Calculations on BiSrCsBr6 (No. 149) (+1.6% isotropic strain within the (11-20) plane) with r²SCAN yield a wavenumber of the lowest-lying optical phonon at the Brillouin zone centre (negative if imaginary) of 16.37 1/cm, a mean electronic dielectric constant ε∞ of 2.860 and an orientationally averaged refractive index in the long-wavelength limit of 1.691.

Calculations on VLaO4 (No. 125) (under an applied pressure of 3 GPa) with r²SCAN yield a wavenumber of the lowest-lying optical phonon at the Brillouin zone centre (negative if imaginary) of 91.82 1/cm, a mean electronic dielectric constant ε∞ of 4.661, an orientationally averaged refractive index in the long-wavelength limit of 2.159 and a ne − no of 0.094.

With r²SCAN, we obtain for PtCaAs (No. 187) (cell parameters taken from LaPtAs) an electronic DOS in a window of about ±0.2 eV centered on the Fermi energy of 0.453 states/eV per atom, a Fermi velocity averaged over the Fermi surface of 6.237 10⁵ m/s, a direction-averaged Drude plasma frequency of 4.891 eV, a ħω_p,ab of 5.471 eV, a c-axis Drude plasma frequency of 3.450 eV and a ρ0λ averaged over transport directions of 14.65 10⁻¹⁶ Ω m².

With MACE-MPA-0 (machine-learned potential), we obtain for CoHfGe (No. 129) a wavenumber of the lowest-lying optical phonon at the Brillouin zone centre (negative if imaginary) of 78.89 1/cm.

Calculations on Mg6SO3Se2 (P1) with HSE yield an atomic volume of 17.3 Å³/atom.

With LDA+U, we obtain for Zn2Mg3Se2Te3 (No. 160) a directional harmonic mean hole mass ⟨1/mh*⟩⁻¹ of 0.320 mₑ.

Calculations on CuY (No. 194) with DFT-LDA yield an atomic volume of 20.7 Å³/atom.

With r2SCAN+D3(BJ), we obtain for Ga2AlAsO7 (No. 8) a me* of 0.35 mₑ.